Calculations on Ni$_{3}$Si [Pm$\bar{3}$m] (stoichiometric composition) with PBEsol + transition-state theory with r²SCAN vibrations (remark: the same calculation in r2SCAN missed its lab check on diffusion in compounds) yield an activation energy for net-transport (not tracer) diffusion of Ni at 300 °C of 2.74 eV, a log₁₀ of the Ni diffusivity for net mass transport (not the tracer diffusivity) in cm²/s at 100 °C of -37.6, a log₁₀ of the Ni diffusivity for net mass transport (not the tracer diffusivity) in cm²/s at 300 °C of -24.7 and a log₁₀ of the Ni diffusivity for net mass transport (not the tracer diffusivity) in cm²/s at 400 °C of -21.1.
With PBEsol + transition-state theory with r²SCAN vibrations, we obtain for Ni5Al3 [Cmmm] (stoichiometric crystal, with the a axis shorter than b) (remark: the same calculation in r2SCAN missed its lab check on diffusion in compounds; a lower path may exist) a -d ln D/d(1/k$_{BT}$) at 300 °C, D being the net-transport (not tracer) diffusivity of Ni along a of 2.41 eV, a log10 of the mass-transport (non-tracer) diffusion coefficient of Ni along the a axis in cm²/s at 100 °C of -34.2, a log10 of the mass-transport (non-tracer) diffusion coefficient of Ni along the a axis in cm²/s at 300 °C of -22.8 and a log10 of the mass-transport (non-tracer) diffusion coefficient of Ni along the a axis in cm²/s at 400 °C of -19.7.
Calculations on Al$_{3}$Ni$_{2}$ [P$\bar{3}$m1] (Al-rich by 0.2 at.%) with r²SCAN + transition-state theory with r²SCAN vibrations (remark: this method missed its lab check on diffusion in compounds; leaves out a mechanism that could be faster; a lower path may exist) yield a local Arrhenius slope −k$_{B}$ ∂ln D/∂(1/T) at 300 °C for net-transport, non-tracer D of Ni within the basal plane of 2.70 eV, a log10[D_Ni (cm² s⁻¹)] for net mass transport, not tracer diffusion, at 100 °C, ⊥ c of -40.9, a log10[D_Ni (cm² s⁻¹)] for net mass transport, not tracer diffusion, at 300 °C, ⊥ c of -28.2, a log10[D_Ni (cm² s⁻¹)] for net mass transport, not tracer diffusion, at 400 °C, ⊥ c of -24.7, a basal-plane Arrhenius prefactor of the net-transport diffusivity of Ni, not tracer of 3e-05 cm²/s and a V$_{a}$ of basal-plane D_Ni (net-transport diffusivity, not tracer) of 0.55 atomic volumes.
Calculations on Ni$_{2}$Si [Pnma] (stoichiometric composition) with PBEsol + transition-state theory with r²SCAN vibrations (remark: the same calculation in r2SCAN missed its lab check on diffusion in compounds; a lower path may exist) yield a diffusion activation energy Q of Ni along [010] for net transport, not tracer diffusion, at 300 °C of 1.93 eV, a log10 D_Ni (cm²/s) at 100 °C, ∥ b, net transport, not tracer of -28.3, a log10 D_Ni (cm²/s) at 300 °C, ∥ b, net transport, not tracer of -19.2 and a log10 D_Ni (cm²/s) at 400 °C, ∥ b, net transport, not tracer of -16.7.
Calculations on NiSi [Pnma] (stoichiometric composition) with PBEsol + transition-state theory with r²SCAN vibrations (remark: the same calculation in r2SCAN missed its lab check on diffusion in compounds; a lower path may exist) yield an E$_{a}$ of Ni net-transport diffusivity (not tracer) at 300 °C, ∥ c of 3.29 eV, a log10 D_Ni (cm²/s) at 100 °C, ∥ c, net transport, not tracer of -43.6, a log10 D_Ni (cm²/s) at 300 °C, ∥ c, net transport, not tracer of -28.1 and a log10 D_Ni (cm²/s) at 400 °C, ∥ c, net transport, not tracer of -23.8.
With RPBE + transition-state theory with r²SCAN vibrations, we obtain for Al$_{3}$Ni [Pnma] (Ni-rich by 0.2 at.%) (remark: the same calculation in r2SCAN missed its lab check on diffusion in compounds; leaves out a mechanism that could be faster; a lower path may exist) a diffusion activation energy Q of Ni along [010] for net transport, not tracer diffusion, at 300 °C of 1.10 eV, a log10 D_Ni (cm²/s) at 100 °C, ∥ b, net transport, not tracer of -18.6, a log10 D_Ni (cm²/s) at 300 °C, ∥ b, net transport, not tracer of -13.4 and a log10 D_Ni (cm²/s) at 400 °C, ∥ b, net transport, not tracer of -12.0.
With RPBE + transition-state theory with r²SCAN vibrations, we obtain for NiSi$_{2}$ [Fm$\bar{3}$m] (Si-rich by 0.2 at.%) (remark: the same calculation in r2SCAN missed its lab check on diffusion in compounds; which defect holds an off-stoichiometry is unsure; leaves out a mechanism that could be faster) an activation energy for net-transport (not tracer) diffusion of Ni at 300 °C of 1.95 eV, a log₁₀ of the Ni diffusivity for net mass transport (not the tracer diffusivity) in cm²/s at 100 °C of -28.5, a log₁₀ of the Ni diffusivity for net mass transport (not the tracer diffusivity) in cm²/s at 300 °C of -19.2 and a log₁₀ of the Ni diffusivity for net mass transport (not the tracer diffusivity) in cm²/s at 400 °C of -16.7.
With RPBE + transition-state theory with r²SCAN vibrations, we obtain for NiAl [Pm-3m] (0.2 at.% excess Al) (remark: the same calculation in r2SCAN missed its lab check on diffusion in compounds; a lower path may exist) an activation energy for net-transport (not tracer) diffusion of Ni at 300 °C of 2.42 eV, a log₁₀ of the Ni diffusivity for net mass transport (not the tracer diffusivity) in cm²/s at 100 °C of -34.8, a log₁₀ of the Ni diffusivity for net mass transport (not the tracer diffusivity) in cm²/s at 300 °C of -23.4 and a log₁₀ of the Ni diffusivity for net mass transport (not the tracer diffusivity) in cm²/s at 400 °C of -20.2.